1. Ba3PdAs2 [R-3m]: r²SCAN E_f -1.2 eV/atom
2. YTa(AsO4)2(SeO4) [Cc]: HSE06 computed band gap 4.9 eV
3. rhombohedral SrMg(CO3)2 [R-3c, no. 167]: r²SCAN area-weighted mean surface energy from the Wulff construction 0.53 J/m2, fractional area of the dominant set of symmetry-equivalent faces on the Wulff polyhedron 80 %, equilibrium morphology flatness 1.303, elongation ratio of the Wulff shape 1, particle sphericity from the Wulff construction 0.86, energy of formation for a particle 5 nanometres in size -2.274 eV/atom
4. monoclinic Rb3GeS3 [C2/m, no. 12]: HSE06 computed band gap 3.3 eV
5. La3Al5O12 garnet, N at an interstitial site (N_i): the study of a defect (r2SCAN, against HSE06's band edges) mid-gap defect formation energy in the most favourable chemical-potential limit 5.79 eV, interstitial formation energy at mid-gap (elemental reference) 4.76 eV
6. monoclinic MoSbOF9 [P21/c, no. 14], gap: HSE06: the Bethe-Salpeter equation (on r2SCAN's bands) Bethe-Salpeter binding energy E_b of the first singlet exciton 3.864 eV, splitting between the lowest singlet and the first non-dark singlet 1496 meV, energy of the lowest singlet exciton relative to the lowest triplet 255.8 meV
7. tetragonal Si2BP [I-42d, no. 122], (100)-oriented surface, against: Si: band alignment (HSE06, as a correction to r2SCAN+rVV10) HSE06 electron injection barrier from Si 0.24 eV, VBO relative to Si (HSE06, positive for a VBM below that of Si) -0.43 eV, HSE06 carrier barrier min(ΔE_c, ΔE_v) from Si -0.43 eV
8. chalcopyrite CuInSe2 [I-42d, no. 122]: r2SCAN+rVV10 E_f -0.5 eV/atom; vs experimental value: formation enthalpy -200 kJ/mol, or -0.52 eV/atom
9. Pd16B3 [C2/c], (11-1) surface: RPBE surface energy 1.3 J/m2
10. Y2GeO5 [C2/c], (11-1) surface: r²SCAN surface energy 1.2 J/m2
11. orthorhombic Mg2TaN3 [Cmc21, no. 36]: r2SCAN+rVV10 shear modulus G 55 GPa, Young's modulus E 145 GPa
12. NaTl [P63/mmc], (0001) surface: r2SCAN+rVV10 work function φ 2.3 eV